Calculated properties

Cd₂La₂AsPO₂ in P4mm by r²SCAN -> mean Bader charge (La) 2.04 e, mean Bader charge (Cd) 0.46 e, mean Bader charge (As) -1.10 e, mean Bader charge (P) -1.18 e, mean Bader charge (O) -1.35 e